LDA (VWN) gives Pt7Ga2Sn (I4/mmm) a density of states within about 0.2 eV of the Fermi level of 0.334 states/eV per atom.